DFT results

rhombohedral InScS2 in R3m; HLE17; theoretical VBM–CBM gap: 0.84 eV